{"compound": "YZr2Rh3", "space_group": "P4/mmm, No. 123", "method": "r²SCAN", "cell volume per atom [Å3/atom]": 18.6}
{"compound": "InBNAs", "space_group": "Amm2, No. 38", "method": "PET-OMat-S+D3(BJ) (machine-learned potential)", "G_VRH [GPa]": 18.78, "modulus of elasticity (Hill average) [GPa]": 51.56, "Poisson's ratio (Voigt–Reuss–Hill average)": 0.373, "isotropic aggregate VP [km s⁻¹]": 4.510, "polycrystalline transverse sound velocity [km s⁻¹]": 2.030, "Debye temperature from elastic wave velocities [K]": 253.1}
{"compound": "Sr4As", "space_group": "Pm-3m, No. 221", "system": "same cell size and shape as Ba4As", "method": "LAK", "remark": "doubtful: the average over energy may be far from the value at the Fermi level itself, and can even change the other way", "average DOS within approximately ±0.2 eV of the Fermi level [states/eV per atom]": 1.272}
{"compound": "YSc2AlN4", "space_group": "R3m, No. 160", "method": "PBEsol", "cell length a [angstrom]": 3.174, "cell length c [angstrom]": 30.84, "ρ_calc [g cm⁻³]": 4.848, "mean nearest-neighbour distance [angstrom]": 2.214}